Crystal; System; Functional; Remark; Result
orthorhombic Hf0.5Zr0.5O2(100) on amorphous SiO2; "Zr atom (bonded to 6 O at 2.01 to 2.29 Å; 2.2 Å from the defect's centre; 3.7 Å into the orthorhombic Hf0.5Zr0.5O2 from the interface) at an O vacancy (charge +1; spin moment 1 μB; 3.0 Å into the orthorhombic Hf0.5Zr0.5O2 from the interface) in a stack"; PBEsol ΔSCF on HSE06 geometries; "atoms' shifts narrowly missed their lab check; one small model of the interface; the alloy is an ordered stand-in; the mean of any spin-split line; includes a move of the unpaired electrons, which photoemission may not show"; Zr 3d binding energy shift with respect to the same atom without the defect -0.54 eV
PtSi(011) (axes b < a < c), Si-terminated, with an atomic F adlayer; A = 1.58 nm²; RPBE//rev-vdW-DF2; "not checked against measurements; lies above a mixture of thinner and denser layers in rev-vdW-DF2; may be far too high, as forms that rebuild the surface were set aside"; adlayer formation energy per adsorbate at 5.7/nm², with gas-phase F2 as the reference state -4.16 eV